Simulation summary

- trigonal ordered HfSe<sub>1.8</sub>Te<sub>0.2</sub> (P3m1), Se-site Sb (site 1 of 9), 1 in 27: optB88-vdW (remark: doubtful: it includes the strain energy of another functional's geometry) substitution energy 2.69 eV
- rhombohedral TiW (R3), Ti-site Sc (12-fold site), 1 in 16: hybrid DFT (HSE06) substitution energy 0.86 eV
- monoclinic Ga<sub>5</sub>P<sub>3</sub>Se<sub>3</sub> (Pm), Se-site I (3-fold site), 1 in 9: r2SCAN+D3(BJ) (remark: doubtful) substitution energy 1.82 eV
- hexagonal Ga<sub>2</sub>S<sub>3</sub> (P6<sub>1</sub>), S-site C (site 3 of 3), 1 in 18: r2SCAN+rVV10 substitution energy 5.06 eV
- Sc2IrNi3 (R-3m), Mn substituting for Sc, 1 in 8: DFT-PBEsol substitution energy 1.76 eV
- tetragonal TaMo<sub>8</sub> (I4/mmm), Mo-site W (next to 6 Mo and 2 Ta), 1 in 24: hybrid DFT (HSE06) (remark: doubtful: it includes the strain energy of another functional's geometry) substitution energy 0.04 eV
- AgZn2MnS4 (I-42m), Al substituting for Zn, 1 in 8: vdW-DF-C09 (remark: doubtful: it includes the strain energy of another functional's geometry) substitution energy -1.30 eV
- GeSi11 (C222), As substituting for Ge, 1 in 4: DFT (r2SCAN) substitution energy 0.41 eV
- 1T-SnSe2 (P-3m1), Be substituting for Sn, 1 in 9: rVV10 substitution energy 1.58 eV
- rhombohedral WMoS<sub>2</sub>Te<sub>2</sub> (R3m), S-site N (next to 3 Mo), 1 in 8: DFT-PBEsol (remark: doubtful: it includes the strain energy of another functional's geometry) substitution energy 1.63 eV
- cubic NaAu<sub>3</sub>TiTe<sub>4</sub> (P-43m), Te-site Se, 1 in 16: OFR2 (remark: doubtful: it includes the strain energy of another functional's geometry) substitution energy -0.37 eV
- tetragonal NbIrNiZn (I-4m2), Ni-site Cu, 1 in 8: r2SCAN-L (remark: doubtful: it includes the strain energy of another functional's geometry) substitution energy 0.69 eV
- cubic ZnAl<sub>5</sub>S<sub>8</sub> (F-43m), S-site P (next to 3 Al and 1 Zn), 1 in 32: DFT-PBEsol (remark: doubtful) substitution energy 0.63 eV
- tetragonal Ca<sub>4</sub>InSb (P4/mmm), Sb-site Sn, 1 in 4: DFT-PBEsol substitution energy 0.91 eV
- tetragonal Ti<sub>4</sub>VN<sub>4</sub> (I4/m), vanadium-site Mn, 1 in 4: DFT-PBEsol substitution energy 1.10 eV
- tetragonal Ti<sub>2</sub>RhSi<sub>2</sub> (P4/mbm), Si-site As, 1 in 12: AM05 (remark: doubtful: it includes the strain energy of another functional's geometry) substitution energy 0.53 eV
- D019 WIr<sub>3</sub>, Ir-site Zn, 1 in 18: r2SCAN+D3(BJ)-ATM substitution energy 0.89 eV
- triclinic Y<sub>6</sub>SbP<sub>2</sub>Se<sub>3</sub> (P-1), P-site As, 1 in 6: DFT-PBEsol substitution energy 0.29 eV
- monoclinic La<sub>3</sub>Pd<sub>2</sub>Ni<sub>7</sub> (C2/m), Pd-site Au, 1 in 6: DFT (r2SCAN) substitution energy 0.09 eV
- rhombohedral TiNiAl<sub>5</sub> (R3m), Al-site Cd (site 5 of 5), 1 in 20: PET-MAD-S 1.6 (machine-learned potential) substitution energy 0.79 eV
- tetragonal ZrTiFe<sub>2</sub>Ir<sub>2</sub>Al<sub>2</sub> (P-4m2), Fe-site Pt, 1 in 8: PET-OMat-S (machine-learned potential) substitution energy -0.92 eV
- B20 NiSi (P213), W substituting for Si, 1 in 16: hybrid DFT (HSE06) (remark: doubtful: it includes the strain energy of another functional's geometry) substitution energy 0.99 eV
- tetragonal NbCoAl<sub>5</sub> (P4/mmm), Co-site Ir, 1 in 4: r2SCAN+rVV10 substitution energy -1.07 eV
- trigonal In<sub>2</sub>AlN<sub>3</sub> (P3m1), N-site O (site 2 of 6), 1 in 18: MACE-MPA-0 (machine-learned potential) substitution energy -2.77 eV
- wurtzite CdTe (P63mc), Ge substituting for Te, 1 in 18: DFT (r2SCAN) substitution energy 3.34 eV
- monoclinic Y<sub>2</sub>Ru<sub>2</sub>BSi<sub>2</sub> (C2/m), B-site C, 1 in 4: DFT-PBEsol substitution energy 0.16 eV
- Ti3Se (P1), S substituting for Se, 1 in 8: DFT (r2SCAN) substitution energy -0.76 eV
- CrAg3S4 (I-42m), As substituting for S, 1 in 16: PET-OMat-S (machine-learned potential) substitution energy 1.22 eV
- K2TlInO4 (P2/m), Sn substituting for In, 1 in 4: TM (remark: doubtful: it includes the strain energy of another functional's geometry) substitution energy -0.10 eV
- A15 Nb3Sn (Pm-3n), Au substituting for Nb, 1 in 24: hybrid DFT (HSE06) substitution energy -0.19 eV
- Sr2Zn3InAl4 (C222), Ga substituting for Zn (4-fold site), 1 in 9: DFT (r2SCAN) (remark: doubtful) substitution energy -0.16 eV
- Ga3Al3P5Sb (Cm), Ge substituting for Al (site 1 of 3), 1 in 9: MS2 (remark: doubtful: it includes the strain energy of another functional's geometry) substitution energy 2.40 eV